{"formula": "free-standing (010) slab of polar orthorhombic (Pca21) ZrO₂ with 6 cation layers", "case": "polar axis c, with 4 H2O taken up on each face per 27 Å² cell", "xc": "r2SCAN+rVV10", "remark": "the same calculation in HSE06 missed its lab check; some molecules are loosely bound and turn easily; sensitive to the arrangement of H; the k-mesh can miss a band edge", "bulk-referenced ionization potential on the side with the higher vacuum level [eV]": 7.74, "IE from the bulk valence band edge (lower-E_vac face) [eV]": 6.28}
{"formula": "substrate-free HfO₂ film 6 cation layers thick, cut parallel to the (010) plane of the monoclinic P21/c crystal", "case": "2×1 cell, bare", "xc": "HSE06 on r2SCAN+rVV10 geometries", "remark": "not checked against measurements; the k-mesh can miss a band edge", "average ionization potential of the two surfaces [eV]": 9.12, "depth of the conduction band minimum below the vacuum level, averaged over both faces [eV]": 3.59, "calculated energy band gap (counting any surface states) [eV]": 5.54}